Simulation summary

AlCdPSe in R3m was studied in HSE06 (remark: without LO-TO splitting), where its maximum zone-center phonon frequency (no LO-TO splitting) equals 406 cm⁻¹.
Within HSE06, BaHN in I4mm is found to have a computed direct band gap of 2.735 eV and a hole effective mass mh* harmonically averaged over directions of 0.760 m_e.
Sn3NbS8 in P-3m1 (under an applied pressure of 2 GPa) was studied in LDA (remark: without LO-TO splitting), where its maximum zone-center phonon frequency (no LO-TO splitting) equals 347 cm⁻¹.
TiNa2F6 in P-62m (keeping the Na2ZrF6 lattice) was studied in r²SCAN (remark: without LO-TO splitting), where its maximum zone-center phonon frequency (no LO-TO splitting) equals 498 cm⁻¹.
ordered GeS0.5Te0.5 in Cm was studied in WC, where its computed band-gap energy equals 0.43 eV.
InSc2YN in P4/mmm (+1.5% uniaxial deformation along [110], cell otherwise fixed) was studied in PET-OMAD-S (machine-learned potential), where its lowest zone-center optical phonon frequency (negative if imaginary) equals 109.5 cm⁻¹.
PdCoSc2 in P4/mmm was studied in HSE06, where its computed band-gap energy equals 0.00 eV.
GaPt2Sc in P6_3/mmc was studied in LDA (remark: doubtful: it includes the strain energy of another functional's geometry), where its formation energy equals -1.02 eV per atom.